Simulation summary

[r²SCAN] amorphous indium gallium zinc oxide with an atomic ratio of In:Ga:Zn = 3:1:2, In atom (bonded to 6 O; 3.73 Å from the defect) at an O vacancy holding one H (charge -1; as H on metal; the missing O was bonded to 3 In and 1 Ga; nearest metals In at 2.0 Å, Ga at 2.1 Å, In at 2.2 Å, In at 2.2 Å and Zn at 3.3 Å) (remark: not checked against measurements; a learned potential made the glass; it may ionize in a larger cell; metals trap two of the electrons, and in HSE06 such forms are almost never as stable as charge +1; without the cell's charged background, about 0.2 eV higher per unit of positive charge; with the core hole its sign may differ): initial-state ΔBE(In 1s) vs. the In mean in the defect-free film = -0.11 eV, initial-state indium 1s core-electron binding energy minus that of the same atom without the defect = -0.06 eV
[harmonic transition-state theory on rev-vdW-DF2] the reaction CH3CH2OH* → CH3CHOH* + H* on Ru(0001) precovered with 11.8 F per nm², 1.02 nm² cell (remark: this method missed its lab check on clean surfaces' barriers; includes a transfer of charge that depends on the cell, and is probably overstated): log10(k_rev/s⁻¹) at 300 °C, per site at unit coverages = -0.9
[harmonic transition-state theory on rev-vdW-DF2] decomposition of Nb(CH3)3Cl2* to Nb(CH2)(CH3)2Cl2* + H* over silicon-terminated NbSi2(10-12) with preadsorbed chlorine (7.8 atoms/nm²), A = 1.53 nm² (remark: this method missed its lab check on clean surfaces' barriers; the surface itself rearranges; an adsorbed state may be short-lived; the layer has a lower arrangement that the search missed; the layer rearranges into a higher form than its reference, and a lower one may exist; may be too fast, as any rise to the separated fragments isn't counted): log10 of the forward rate constant in s⁻¹ at 200 °C = -9.2, log10 of the forward rate constant in s⁻¹ at 300 °C = -6.3, log10 of the forward rate constant in s⁻¹ at 400 °C = -4.2
[PBE0-D3(BJ)/SMD//B3LYP-D4 with no outer waters] aqueous conversion of [Zn(C5H7O2)2(H2O)2] (octahedral, singlet, ligand bound by 4 carbonyl O) to [Zn(C5H7O2)2] (tetrahedral, singlet, ligand bound by 4 carbonyl O), balanced by liquid water; ligand, in any protonation state: acetylacetonate (remark: not checked against measurements): standard Gibbs energy change at 25 °C = -9.3 kJ/mol
[r²SCAN] amorphous indium gallium zinc oxide with an atomic ratio of In:Ga:Zn = 3:1:1, O atom (bonded to 2 In and 2 Ga; 3.23 Å from the defect) at an O vacancy (charge +2; the missing O was bonded to 2 In and 1 Ga; nearest metals Ga at 1.8 Å, In at 2.0 Å, In at 2.5 Å, In at 3.4 Å and Zn at 3.5 Å) (remark: such values missed their lab check; a learned potential made the glass; includes a lasting rearrangement of the glass): NQCC C_Q for ¹⁷O = 3.98 MHz, quadrupole asymmetry parameter η = 0.43
[r2SCAN on r2SCAN+rVV10 geometries] bare Co(0001), Cl atom (bonded to Zr, and to 2 Co of the surface; one of 2 alike) of intact adsorbed ZrCl4, coverage 1.19 per nm²: ground-state Bader charge of Cl = -0.63 e, final-state Bader charge of Cl, including the core-hole charge = -0.07 e, adsorbate Bader electron gain in the core-hole state (overstates charge transfer) = 0.59, spread of the Cl 2p3/2 initial-state shifts across like atoms (highest minus lowest) = 0.10 eV
[r²SCAN] H-terminated Si(110) (one H per surface Si) after addition of 4.8 HCl per nm², recoil ejection of H from the surface, H recoil perpendicular to and away from the surface, site 0.81 Å below the outermost atom, 1 H–Si surface bond, cell area 1.25 nm², 0 K (remark: Bader's method divides the host's own bonds unreliably): mean partial charge from Bader analysis on the silicon attached to it before momentum transfer = 1.98 e
[HISS] rutile titania (space group P4_2/mnm), point defect Fe_Ti, net spin moment: 4 μB for charge 0, 5 μB for charge -1 (remark: a lower electronic state was found; depends on the cell's size; such values missed their lab check): free-to-bound emission linewidth at 0 K (electron capture in charge state 0) = 0.66 eV
[r²SCAN] W2N (ditungsten nitride) (space group I4_1/amd), Zn hopping between interstitial positions: net Bader charge of the Zn atom in the transition state = -0.42 e, μ(Zn) at the transition state = 0 Bohr magnetons, relaxation volume ΔV_rel at the transition state = 24.1 Å3, d_min(Zn-W) at the TS = 2.31 Å, d_min(Zn-N) at the TS = 2.35 Å
[r2SCAN on HSE06 geometries] ferroelectric orthorhombic hafnium dioxide, Ti_Hf–H_i pair, charge -3, spin 1, about C1 symmetry, nucleus: Hf with 7 O at 2.06 to 2.23 Å, 3.37 Å from the atom with the most spin (remark: the electron may be partly the host's own): spin density integrated over the atom's Voronoi cell = 0.014 electrons
[rev-vdW-DF2 with HSE06 band edges] ordered In0.75Al0.25As (space group P-43m), point defect Ag_In, ordered compound, μ_i set to the pure elements (remark: not checked against measurements): defect formation energy E^f for a mid-gap Fermi level = 1.86 eV, stable charge state q at midgap E_F = -1 e
[PBEsol ΔSCF on r2SCAN+rVV10 geometries] α-cristobalite SiO2(101) with 2.4 OSiMe3 and 2.4 OH per nm², N atom (in a molecule with no bond to the surface; bonded to 2 C and Zr; one of 4 alike) of intact adsorbed Zr(NMe2)4, coverage 0.61 per nm² (remark: not checked against measurements; one of several forms of this termination): N 1s core-electron binding energy shift (ΔCEBE) from N attached to 2 C and one Zr in gaseous Zr(N(CH3)2)4 = -0.83 eV
[HSE06 on r2SCAN geometries] amorphous Ga-Zn oxide (Ga:Zn = 2:1), Ga atom (bonded to 4 O; 3.25 Å from the defect) (the higher in coupling of 2 such) at an O vacancy holding two H (charge 0; as two H on metals; the missing O was bonded to 2 Ga and 1 Zn; nearest metals Ga at 2.0 Å, Zn at 2.0 Å, Ga at 2.3 Å, Ga at 3.2 Å and Ga at 3.2 Å) (remark: such values missed their lab check; a learned potential made the glass): ⁷¹Ga quadrupolar coupling constant C_Q = 25.3 MHz
[PBEsol on rescaled r2SCAN geometries] Ni3Si (space group Pm-3m), He trapped at a vacancy of Si (remark: not checked against measurements): log10 of the vacancy-to-host-atom ratio at which half of the helium is trapped at 100 °C = -46.6, log10 of the vacancy-to-host-atom ratio at which half of the helium is trapped at 400 °C = -25.8, log10 of the vacancy-to-host-atom ratio at which half of the helium is trapped at 800 °C = -16.3
[HSE06 on r2SCAN geometries] a-In-Ga-O (cation ratio In:Ga = 1:1), O atom (bonded to 2 In and 1 Ga at 1.91 to 2.12 Å) (the higher in coupling of 2 such), melt-quench model no. 8, without defects (remark: such values missed their lab check; a learned potential made the glass; the sign means little, as η is near 1): NQCC C_Q for ¹⁷O = 4.15 MHz
[PBEsol on r2SCAN geometries] Ni2Al3 intermetallic (space group P-3m1), Cr diffusion via vacancies, Al-site species + V_Al pair, chemical-potential range cut off by elemental precipitation or spontaneous vacancies, stability against other compounds not imposed (remark: the same calculation in r2SCAN missed its lab check; an upper bound; diffusion in real samples may be far faster): activation energy of diffusion with equilibrium vacancies, Ni-rich = 2.67 eV, activation energy of diffusion with equilibrium vacancies, Al-rich = 3.71 eV
[DD-PBE0 on HSE06 geometries] tetragonal SrTiO3 (space group I4/mcm), Pt on Ti's site, charge -1, spin 1/2, about C1 symmetry, nucleus: O with 1 Ti at 1.92 Å, 1 Pt at 2.00 Å and 4 Sr at 2.63 to 2.90 Å, 2.0 Å from the atom with the most spin (remark: some of the distortion may be the host's own): isotropic part of the ¹⁷O hyperfine tensor = -12.9 MHz, ¹⁷O dipolar hyperfine coupling T (A∥ = a_iso + 2T) = -2.27 MHz, quadrupolar coupling constant χ of oxygen-17 = -5.83 MHz, spin density integrated over the atom's Voronoi cell = 0.012 electrons
[B2GP-PLYP-D3(BJ)//ωB97X-D3(BJ)] gas-phase ion-pair formation e⁻ + GeCl3(SMe) → GeCl3⁻ + SMe⁺ (rearranged) + e⁻ (remark: not checked against measurements): minimum energy thermochemically required for the reaction at 0 K = 7.18 eV
[GGA-PBEsol] GaN (wurtzite), Li content 12.5% and Si content 25% of cation sites, no applied stress, one quasirandom Ga30Si12Li6N48 supercell, single-domain homogeneous reversal by way of the h-BN-type structure (remark: not checked against measurements): energy barrier to polarisation reversal, ΔE_b = 378.4 meV per formula unit, energy of the polarization-reversed state with respect to the starting state, for a fixed dopant arrangement = 0.7 meV per formula unit, half the switched polarization along c = 139.6 μC/cm2
[PBEsol ΔSCF on r2SCAN geometries] amorphous Al2O3 layer between (001)-oriented TaN electrodes with an additional 4.8 oxygen atoms per square nanometre, O atom (bonded to 3 Al at 1.77 to 2.11 Å; 2.1 Å from the defect's centre; 3.4 Å into the amorphous Al2O3 from the electrode's outer plane) at an O vacancy (2.0 Å into the amorphous Al2O3 from the electrode's outer plane) in a stack (remark: atoms' shifts narrowly missed their lab check; one small model of the interface; the stack has a lower, rebuilt form; includes a wider rearrangement of the stack; the oxide's binding energies are probably too high): O 1s XPS peak position in binding energy (E_F = 0, calibrated to one measured peak) = 531.98 eV
[r²SCAN] amorphous In-Ga oxide (In:Ga = 1:2), O atom (bonded to 3 Ga; to 1 In and 2 Ga without the defect; 3.43 Å from the defect) at an O vacancy (charge +2; the missing O was bonded to 3 Ga; nearest metals Ga at 2.0 Å, Ga at 2.1 Å, Ga at 2.2 Å, In at 3.2 Å and Ga at 3.7 Å) (remark: such values missed their lab check; a learned potential made the glass; includes a lasting rearrangement of the glass): NQCC C_Q for ¹⁷O = 4.64 MHz, quadrupole asymmetry parameter η = 0.60
[HSE06 on r2SCAN geometries] SiC (silicon carbide) (space group P6_3mc), helium interstitial at an a-type edge dislocation threading along [0001], 4H polytype, b = 1/3⟨11-20⟩, line direction [0001], slip plane (1-100), lowest-energy core found, defect spacing 10.1 Å along the line (remark: not checked against measurements): equilibrium charge state q at the dislocation core for E_F = E_VBM + E_g/2 = 0.00 e, lowest-formation-energy charge state in the bulk crystal, E_F at midgap = 0.00 e, Fermi level above the bulk VBM at which the defect at the core changes between charge states 0 and -1 = 1.85 eV
[r²SCAN] amorphous indium gallium zinc oxide with an atomic ratio of In:Ga:Zn = 1:2:1, Ga atom (bonded to 4 O; 3.30 Å from the defect) at an O vacancy holding one H (charge -1; as H on metal; the missing O was bonded to 1 In, 1 Ga and 1 Zn; nearest metals In at 1.6 Å, Zn at 1.9 Å, Ga at 2.1 Å, Ga at 3.1 Å and Ga at 3.3 Å) (remark: such values missed their lab check; a learned potential made the glass; it may ionize in a larger cell; metals trap two of the electrons, and in HSE06 such forms are almost never as stable as charge +1; includes a lasting rearrangement of the glass; the sign means little, as η is near 1): ⁷¹Ga quadrupolar coupling constant C_Q = -8.1 MHz, quadrupole asymmetry parameter η = 0.93
[harmonic transition-state theory on optB88-vdW//rev-vdW-DF2] reaction Ni(EtCp)2* → Ni(EtCp)* + (EtCp)* on Ni/Si-terminated NiSi(111) precovered with 3.9 I per nm², A = 1.54 nm² (remark: the same calculation in rev-vdW-DF2 missed its lab check on clean surfaces' barriers; the barrier may be too high, as the path starts above the reactants' lowest state; may be too fast, as any rise to the separated fragments isn't counted): log10 of the forward rate constant in s⁻¹ at 200 °C = -1.9, log10 of the forward rate constant in s⁻¹ at 300 °C = 0.6, log10 of the forward rate constant in s⁻¹ at 400 °C = 2.3